1. Mg2STe (P3m1, No. 156), (11-20) facet, film thickness 6.4 Å: GGA-PBEsol ionization energy 5.72 eV
2. B3N2P (Cm, No. 8), (010) facet, film thickness 6.7 Å: PBE+D3(BJ) ionization energy 5.47 eV
3. Sc4O3Se2S (C2, No. 5), (100) facet, film thickness 13.2 Å: GGA-PBE (remark: doubtful: the cells may differ in a second way, such as a distortion that only some of them made, so their differences needn't come from the stated change) ionization energy 5.14 eV
4. CaMgGe (F-43m, No. 216), (110) facet, film thickness 4.8 Å: WC ionization energy 2.81 eV
5. CaCd2P2 (P-3m1, No. 164), (11-20) facet, film thickness 8.5 Å: LAK ionization energy 4.62 eV
6. Mg3P2 (trimagnesium diphosphide) (P-3m1, No. 164), (11-20) facet, film thickness 10.3 Å: r²SCAN ionization energy 4.53 eV
7. SnMgO2 (Aem2, No. 39), 2D slab, 2L: HSE06@PBE ionization energy 5.44 eV
8. MgCd2Te3 (P3m1, No. 156), (11-20) facet, film thickness 9.3 Å: HSE ionization energy 6.01 eV